Simulation summary

Compound	Symmetry	System	Functional	Remark	Result
single rhodium atom on the (111) face of aluminum	-	including reactive configurations with the surface	PBEsol	the same calculation in r2SCAN+rVV10 missed its lab check; it reacts with the surface, and a lower structure may well be missing	binding energy relative to the free atom (positive = bound) 6.44 eV
initially clean wurtzite ZnO (10-10) with 0.7 O per nm² replaced by Cl at 2 Cl per O	-	periodic surface cell, 1.34 nm² in area	r²SCAN+rVV10	-	mean Bader charge before modification of surface Zn bonded to 1 Cl of the added atoms 1.27 e; mean atoms-in-molecules (AIM) Bader charge after the modification for surface Zn having 1 added Cl in its coordination shell 1.27 e; average initial length of the Zn–O back bonds left unbroken by the modification, for surface Zn atoms that bond to 1 added Cl 1.946 Å; mean bond distance from surface Zn carrying 1 added Cl to its back-bonded O neighbours, intact bonds, after modification 1.939 Å
AlH3(NMe3) adsorbed on bare Cu(111)	-	coverage 1.14 per nm², reacted: split into AlC3H11N (on Cu) and H (on Cu), 1 Al-H bond opened	r²SCAN+rVV10	this method missed its lab check; other products may be lower	energy change on reactive adsorption of the gas-phase molecule (negative if exothermic) -1.98 eV
bcc Mo(110)/melt-quenched TiN/bcc Mo(110) junction with a TiN thickness of about 5 Å	-	best of 3 small samples by total energy, bottom/middle/top order, close-packed rows ∥ close-packed rows	r2SCAN	this method missed its lab check; a learned potential made the glass; the film has reacted with the leads	rigid W_sep at the weakest rigid cut 5.12 J/m2; relaxed W_sep at the weakest rigid cut 3.69 J/m2; rigid work of separation between the lower Mo and the TiN 5.63 J/m2; rigid work of adhesion of the TiN/top Mo interface 5.39 J/m2
gaseous OsH4⁻	-	doublet, anion of: osmium tetrahydride	ωB97X-D3(BJ)	-	E_ZPE 0.637 eV; lowest harmonic vibrational frequency 96 cm^-1; ω_max (harmonic) 2118 cm^-1
reaction CHNH* → HCN* + H* on Si-terminated ZrSi2(021) (axes c < a < b)	-	-	harmonic transition-state theory on optB88-vdW//rev-vdW-DF2	the same calculation in rev-vdW-DF2 missed its lab check on barriers	log10 of the forward rate constant in s⁻¹ at 200 °C 1.6; log10 of the forward rate constant in s⁻¹ at 300 °C 3.6; log10 of the forward rate constant in s⁻¹ at 400 °C 4.9; 300 °C reverse rate constant per site at unit coverages, log10(k/s⁻¹) 1.7
an interstitial H2 molecule in amorphous In-Zn oxide (In:Zn = 1:2)	-	mean over sites beside voids	HSE06 (relaxed in HSE06) + transition-state theory with r²SCAN prefactors	a learned potential made the glass; not checked against measurements	log10 of the lowest-barrier reaction rate (per second) from H2 to metal-bound H and hydroxyl at 100 °C in charge state 0 7.2; log10 of the lowest-barrier reaction rate (per second) from H2 to metal-bound H and hydroxyl at 250 °C in charge state 0 8.5; log10 of the lowest-barrier reaction rate (per second) from H2 to metal-bound H and hydroxyl at 400 °C in charge state 0 9.3
HfO2 (polar orthorhombic, Pca2_1) with Al on 6.25% of cation sites and O-site vacancies of which 1.56% of O sites are compensating and 1.56% uncompensated	-	unstressed, one Hf30Al2O62 SQS, +P to −P along the lowest unconstrained path located, 32 f.u. switched	PBEsol	not checked against measurements; the saddle is unconfirmed; a path that begins at a vacancy wasn't tried	ΔE_sw (switching barrier) 59.2 meV per formula unit
AuAl2	No. 225	cubic fluorite, shear plane (001), shear direction [100], all other σ_ij = 0	r2SCAN	not checked against measurements; the structure may change to another form before the highest stress	engineering shear strain at peak shear stress 24.5 %
AlB2	No. 191	-	RPBE + Boltzmann transport	the same calculation in r2SCAN missed its lab check	phonon-limited electrical resistivity along a at 295 K 4.03 μΩ-cm; ρ_c(295 K), phonon-limited 3.56 μΩ-cm; direction-averaged phonon-limited resistivity at 295 K 3.86 μΩ-cm
amorphous gallium-zinc oxide (2:1 Ga:Zn)	-	Zn atom (bonded to 4 O; 3.64 Å from the defect) at an O vacancy (charge +2; the missing O was bonded to 3 Ga; nearest metals Ga at 2.4 Å, Ga at 2.5 Å, Ga at 2.6 Å, Ga at 2.8 Å and Zn at 3.0 Å)	r2SCAN	such values missed their lab check; a learned potential made the glass; includes a lasting rearrangement of the glass	⁶⁷Zn C_Q 27.9 MHz; η (EFG) 0.46
gas-phase EI fragmentation pathway WCl3Br + e⁻ → WCl2Br + Cl⁺ + 2e⁻	-	-	CCSD(T)//ωB97X-D3(BJ)	not checked against measurements	thermochemical threshold at 0 K 16.66 eV